Calculations on Mg₂Zr₃ (P3̄m1, trigonal) with BEEF-vdW yield a volume of 23.4 Å³ per atom.